Tl2CeUO6 [Fm-3m, #225] / DFT (r2SCAN) / V_zz at the Tl nucleus 0.00 ×10²¹ V/m² / V_zz at the Ce nucleus 0.00 ×10²¹ V/m² / V_zz at the U nucleus 0.00 ×10²¹ V/m² / V_zz at the O nucleus 1.31 ×10²¹ V/m² / asymmetry parameter η of the O EFG tensor 0.00 / magnitude of C_Q(O) 0.812 MHz
Ag3InF6 [R-3c, #167] / DFT (r2SCAN) / V_zz at the Ag nucleus 5.95 ×10²¹ V/m² / asymmetry parameter η of the Ag EFG tensor 0.30 / V_zz at the In nucleus -3.05 ×10²¹ V/m² / asymmetry parameter η of the In EFG tensor 0.00 / magnitude of C_Q(In) 56.9 MHz / highest-frequency In NQR line 9.49 MHz
Ba2Ca2BiAsO [I4mm, #107] / r2SCAN+rVV10 / V_zz at the Ca nucleus -4.14 ×10²¹ V/m² / asymmetry parameter η of the Ca EFG tensor 0.04 / magnitude of C_Q(Ca) 4.09 MHz / highest-frequency Ca NQR line 0.876 MHz / V_zz at the Bi nucleus 7.46 ×10²¹ V/m² / asymmetry parameter η of the Bi EFG tensor 0.00
Ba5As3 [P63/mcm] / r2SCAN+rVV10 / V_zz at the As nucleus 6.25 ×10²¹ V/m² / asymmetry parameter η of the As EFG tensor 0.30 / magnitude of C_Q(As) 47.0 MHz / highest-frequency As NQR line 23.8 MHz